formula	symmetry	functional	heat of formation [eV per atom]
Cs2In2Sb2As	P21/c	PBEsol	-0.40